First-principles data

At the HSE06 level, a defect pair of Mg on the Si site and an O-site vacancy in α-quartz SiO2 (charge -1, spin 1/2, about C1 symmetry, nucleus: O with 2 Si at 1.62 Å, 1.62 Å from the atom with the most spin) shows a ¹⁷O Fermi contact term of -81.8 MHz, an anisotropic ¹⁷O hyperfine coupling constant b (A∥ = a + 2b) of -6.70 MHz, an eQV_zz/h at the ¹⁷O nucleus of -5.62 MHz, an EFG asymmetry (V_xx − V_yy)/V_zz of 0.22, a Voronoi atomic spin population ρ of 0.049 electrons and a local s-channel spin population (PAW-sphere projection) of 0.009 electrons.
According to r²SCAN on HSE06 geometries, B on the Hf site in monoclinic HfO2 (charge +1, spin 1, about C1 symmetry, nucleus: O with 3 Hf at 2.11 to 2.24 Å and 1 O at 2.19 Å, 3.84 Å from the atom with the most spin) (remark: a lower, rearranged state exists; in a test radical the isotropic part was over 25% off the all-electron value) has a ¹⁷O Fermi contact term of -37.5 MHz and an anisotropic ¹⁷O hyperfine coupling constant b (A∥ = a + 2b) of -48.8 MHz.